Task: estimate the r²SCAN result for Sc6As3TeS2 (space group C2/m).
Answer: elastic stiffness constant C11 190 GPa, elastic stiffness constant C12 33.0 GPa, elastic stiffness constant C13 36.8 GPa, elastic stiffness constant C22 164 GPa, elastic stiffness constant C23 67.4 GPa and elastic stiffness constant C33 160 GPa

Task: estimate the r²SCAN result for Ba2Cu2F7 (barium copper fluoride) (space group P-1, #2).
Answer: elastic stiffness constant C11 43.0 GPa, elastic stiffness constant C12 38.4 GPa, elastic stiffness constant C13 28.0 GPa, elastic stiffness constant C22 87.1 GPa, elastic stiffness constant C23 36.2 GPa and elastic stiffness constant C33 61.1 GPa

Q: What does r²SCAN give for the Sr-La-Ag-Al compound SrLa2Ag2Al7 (space group R-3m, #166)?
A: The elastic stiffness constant C11 is 132 GPa, the elastic stiffness constant C12 is 31.1 GPa, the elastic stiffness constant C13 is 46.6 GPa, the elastic stiffness constant C33 is 140 GPa, the elastic stiffness constant C44 is 50.0 GPa and the elastic stiffness constant C14 is -4.9 GPa.

Q: What does r²SCAN give for La6CS5 (space group C2/m)?
A: The elastic stiffness constant C44 is 64.1 GPa, the elastic stiffness constant C55 is 65.1 GPa, the elastic stiffness constant C66 is 48.9 GPa, the elastic stiffness constant C15 is -23.4 GPa, the elastic stiffness constant C25 is 23.8 GPa and the elastic stiffness constant C35 is 0.3 GPa.

Task: estimate the r²SCAN result for the Pd-Ag-Ga compound Pd8AgGa2 (space group C2/m, #12).
Answer: elastic stiffness constant C46 11.3 GPa

Task: estimate the r²SCAN result for Y5Pt2O12 (yttrium platinum oxide) (space group C2/m, #12).
Answer: elastic stiffness constant C44 56.6 GPa, elastic stiffness constant C55 68.0 GPa, elastic stiffness constant C66 58.7 GPa, elastic stiffness constant C15 15.1 GPa, elastic stiffness constant C25 -3.7 GPa and elastic stiffness constant C35 -7.8 GPa

Task: estimate the r²SCAN result for Nd2TiO5 (space group Pnma).
Answer: elastic stiffness constant C11 184 GPa, elastic stiffness constant C12 90.8 GPa, elastic stiffness constant C13 106 GPa, elastic stiffness constant C22 235 GPa, elastic stiffness constant C23 114 GPa and elastic stiffness constant C33 200 GPa

Task: estimate the r²SCAN result for the Rh-Pd-Pt compound RhPdPt6 (space group P4/mmm, #123).
Answer: elastic stiffness constant C11 321 GPa, elastic stiffness constant C12 214 GPa, elastic stiffness constant C13 211 GPa, elastic stiffness constant C33 317 GPa, elastic stiffness constant C44 109 GPa and elastic stiffness constant C66 110 GPa